Computed values

Boltzmann equation in r²SCAN gives tetragonal manganese silicon nitride (I-42d, #122) (temperature: 300) (remark: without scattering by spins) a r2SCAN BTE lattice thermal conductivity at 300 K, averaged over x, y and z of 58.22 W m⁻¹ K⁻¹, a κ_lat along the lowest-conductivity axis (T = 300 K, r²SCAN) of 56.0 W m⁻¹ K⁻¹ and a κph anisotropy ratio (max/min, 300 K, r2SCAN-BTE) of 1.12. Boltzmann equation in r²SCAN gives ScIr(BO3)2 (R-3) (temperature: 300) a r2SCAN BTE lattice thermal conductivity at 300 K, averaged over x, y and z of 22.57 W m⁻¹ K⁻¹, a lattice thermal conductivity along the least conductive direction at 300 K (BTE, r2SCAN) of 17.12 W m⁻¹ K⁻¹, a κph anisotropy ratio (max/min, 300 K, r2SCAN-BTE) of 1.48, a r2SCAN Boltzmann-equation mean phonon linewidth relative to frequency at 300 K of 0.82 % and an off-diagonal share of the lattice thermal conductivity at 300 K from r2SCAN Boltzmann transport of 1.14 %. Boltzmann equation in r²SCAN predicts that trigonal LaAlTeO6 (P312, #149) (temperature: 300) has a r2SCAN BTE lattice thermal conductivity at 300 K, averaged over x, y and z of 8.30 W m⁻¹ K⁻¹, a lattice thermal conductivity along the least conductive direction at 300 K (BTE, r2SCAN) of 7.25 W m⁻¹ K⁻¹, a κph anisotropy ratio (max/min, 300 K, r2SCAN-BTE) of 1.22, a r2SCAN Boltzmann-equation mean phonon linewidth relative to frequency at 300 K of 1.13 % and an off-diagonal share of the lattice thermal conductivity at 300 K from r2SCAN Boltzmann transport of 2.22 %. Boltzmann equation in r²SCAN+rVV10 predicts that tetragonal AgGa3Sb2Te2 (P-4m2, #115) (temperature: 300) has a r2SCAN BTE lattice thermal conductivity at 300 K, averaged over x, y and z of 2.94 W m⁻¹ K⁻¹, a lattice thermal conductivity along the least conductive direction at 300 K (dispersion-corrected r2SCAN) of 1.38 W m⁻¹ K⁻¹, a κ_lat anisotropy (most conductive over least conductive direction) at T = 300 K in r2SCAN with a dispersion correction of 2.7, a mean fractional phonon linewidth ⟨Γ/ω⟩ at T = 300 K from vdW-corrected r²SCAN of 2.1 % and an off-diagonal share of the lattice thermal conductivity at 300 K from r2SCAN Boltzmann transport of 2.80 %.